DFT results

Crystal & Space group & Case & Functional & Remark & Result \\
\hline
AlPd$_{4}$ZnZr$_{2}$ & P$\bar{3}$m1, no. 164 & - & DFT-HSE06 & - & DOS within ~0.2 eV of E$_{F}$ 0.541 states/eV per atom \\
BPdPt$_{2}$ & Cmcm, no. 63 & - & DFT-r2SCAN & - & DOS within ~0.2 eV of E$_{F}$ 0.438 states/eV per atom \\
NbRu$_{5}$Si$_{4}$ & P4/mmm, no. 123 & - & TASK & doubtful & DOS within ~0.2 eV of E$_{F}$ 0.319 states/eV per atom \\
SnTe$_{4}$Zr & P2/m, no. 10 & - & r2SCAN+D3(BJ) & doubtful & DOS within ~0.2 eV of E$_{F}$ 0.339 states/eV per atom \\
Ti5In2Sn & I4/mmm & (100) surface, 6.2 Å film & DFT-r2SCAN & - & DOS within ~0.2 eV of E$_{F}$ 1.432 states/eV per atom \\
AuCu$_{5}$Sn$_{6}$(11$\bar{2}$0) surface & P$\bar{3}$1m, no. 162 & 3.6 Å slab & HISS & doubtful & DOS within ~0.2 eV of E$_{F}$ 0.348 states/eV per atom \\
triiron aluminide (Fe$_{3}$Al) & P6$_{3}$/mmc, no. 194 & (0001) slab, 10.3 Å slab & PBEsol+SOC & - & DOS within ~0.2 eV of E$_{F}$ 0.838 states/eV per atom; maximum local spin moment 2.469 μ_B; maximum absolute local orbital moment 0.069 μ_B \\
MnRhTe & F$\bar{4}$3m, no. 216 & - & DFT-PBEsol & - & DOS within ~0.2 eV of E$_{F}$ 0.421 states/eV per atom; avg. Fermi velocity v$_{F}$ 4.904 10⁵ m/s; spin polarization near the Fermi level 93.91 %; VRH shear modulus G 27.92 GPa; isotropic Young's modulus in the Voigt–Reuss–Hill (VRH) scheme 78.08 GPa; elastic constant C$_{11}$ 156.1 GPa \\
hexagonal close-packed tin & - & - & LDA (VWN) & - & DOS within ~0.2 eV of E$_{F}$ 0.511 states/eV per atom; avg. Fermi velocity v$_{F}$ 12.30 10⁵ m/s \\
Pt4PdAu & P4/mmm & (101) surface, 10.8 Å film & vdW-DF2 & - & DOS within ~0.2 eV of E$_{F}$ 1.452 states/eV per atom \\
As$_{4}$Sc$_{5}$Se & Immm, no. 71 & - & rev-vdW-DF2 & - & DOS within ~0.2 eV of E$_{F}$ 0.218 states/eV per atom \\
MnCoGe & Pnma & (010) surface, 7.4 Å film & DFT-r2SCAN & - & DOS within ~0.2 eV of E$_{F}$ 0.529 states/eV per atom; spin polarization near the Fermi level -7.89 %; maximum local spin moment 3.895 μ_B \\
Ca2AlF8 & - & (100) film, about 13 Å thick (on the ordered crystal's own axes) & SG4 & - & DOS within ~0.2 eV of E$_{F}$ 1.032 states/eV per atom \\
CaPdPtGe2 & I-4m2 & - & DFT (LDA) & - & DOS within ~0.2 eV of E$_{F}$ 0.520 states/eV per atom \\
PPdSr & P6$_{3}$/mmc, no. 194 & - & BLYP & - & DOS within ~0.2 eV of E$_{F}$ 0.595 states/eV per atom \\
AsLa$_{2}$Te(110) surface & P4/mmm, no. 123 & 9.4 Å slab & HSE03 & doubtful & DOS within ~0.2 eV of E$_{F}$ 0.270 states/eV per atom \\